Calculations on Ga2H2Pb [#164] with DFT (r2SCAN) yield a ΔEf of 0.20 eV atom⁻¹.
With DFT (PBEsol), we obtain for strontium tellurite (SrTeO3) [#11] a ΔEf of -2.01 eV atom⁻¹.
Calculations on SiTe2Ti [#25] with rev-vdW-DF2 yield a ΔEf of -0.20 eV atom⁻¹.
Calculations on Hf2S2SeTe [#156] with PBE+D3(BJ) yield a ΔEf of -1.37 eV atom⁻¹.
With DFT (PBE), we obtain for Al4C2Ge [#160] (remark: doubtful: it includes the strain energy of another functional's geometry) a ΔEf of 0.12 eV atom⁻¹.
With DFT (PBE), we obtain for ordered Ta0.375Nb0.625N [#6] (remark: doubtful: it includes the strain energy of another functional's geometry) a ΔEf of -1.30 eV atom⁻¹.
With DFT (LDA), we obtain for YSc2N3 [P21/m] a ΔEf of -2.20 eV atom⁻¹.
With DFT (r2SCAN), we obtain for Pb2TiSnO6 [Pmm2] a ΔEf of -2.05 eV atom⁻¹.